ωB97X-D3(BJ) predicts that gaseous GeMe3(OSiMe3) (name: trimethyl(trimethylsiloxy)germane) has a Hirshfeld atomic charge of Ge of 0.48 e, a Hirshfeld partial charge on each Me ligand of -0.08 e and a Hirshfeld charge on the trimethylsiloxo ligand of -0.25 e. ωB97X-D3(BJ) gives gaseous GeEt3 (name: triethylgermanium) a Hirshfeld atomic charge of Ge of 0.26 e, a charge per ethyl group (Hirshfeld) of -0.09 e, a spin population (Hirshfeld) of the germanium atom of 0.73 and a Hirshfeld spin population on each ethyl ligand of 0.09. ωB97X-D3(BJ) predicts that gaseous GeOCl⁻ (singlet, anion of: chlorooxogermanium) has a Hirshfeld atomic charge of Ge of 0.05 e, a Hirshfeld atomic charge of O of -0.58 e and a Hirshfeld atomic charge of Cl of -0.47 e. ωB97X-D3(BJ) gives gaseous Ge(OH)4⁺ (doublet, cation of: tetrahydroxygermane) a Hirshfeld atomic charge of Ge of 0.79 e, a lowest Hirshfeld charge on a single hydroxo ligand of -0.04 e, a highest net Hirshfeld charge of any hydroxido ligand of 0.15 e, a spin population (Hirshfeld) of the germanium atom of 0.00, a min. Hirshfeld spin pop. per OH ligand of -0.01 and a highest hydroxo-ligand spin population (Hirshfeld) of 0.53.